{"formula": "monoclinic Bi1 K2 Sc1 Te4", "sg": "P2/m, #10", "xc": "DD-RSH-CAM", "computed max. energy gap near E_F [eV]": 2.117, "computed HOMO-LUMO energy gap ΔE_HL [eV]": 2.117}
{"formula": "hexagonal As1 In3 P2", "sg": "P6₃mc, #186", "case": "neutral point defect P_{As}, 36-atom cell", "xc": "DFT-r2SCAN", "computed max. energy gap near E_F [eV]": 0.702, "computed HOMO-LUMO energy gap ΔE_HL [eV]": 0.702}
{"formula": "monoclinic Al2 Ca1 O4", "sg": "P2₁/m, #11", "xc": "DFT-HSE06", "computed max. energy gap near E_F [eV]": 6.889, "computed HOMO-LUMO energy gap ΔE_HL [eV]": 6.889}
{"formula": "monoclinic Nb1 O10 Sb1 Ta2", "sg": "Cm, #8", "xc": "SCAN", "computed max. energy gap near E_F [eV]": 2.603, "computed HOMO-LUMO energy gap ΔE_HL [eV]": 2.603}
{"formula": "monoclinic As2 Ba2 Ge1", "sg": "P2₁/c, #14", "case": "point defect Sb_{As} (site 2 of 2), 1 in 16", "xc": "DFT (LDA)", "computed max. energy gap near E_F [eV]": 0.535, "computed HOMO-LUMO energy gap ΔE_HL [eV]": 0.535}
{"formula": "hexagonal Ca3 N1 Sb1", "sg": "P6₃/mmc, #194", "xc": "DFT-HSE06", "computed max. energy gap near E_F [eV]": 1.224, "computed HOMO-LUMO energy gap ΔE_HL [eV]": 1.224}
{"formula": "Al4As3Sb", "sg": "P3m1", "xc": "mBEEF", "computed max. energy gap near E_F [eV]": 0.948, "computed HOMO-LUMO energy gap ΔE_HL [eV]": 0.948}
{"formula": "rhombohedral Ca1 Mg1 O8 Sc4", "sg": "R3m, #160", "case": "point defect Bi_{Ca}, 1 in 4", "xc": "DFT-HSE06", "computed max. energy gap near E_F [eV]": 4.133, "computed HOMO-LUMO energy gap ΔE_HL [eV]": 0.000}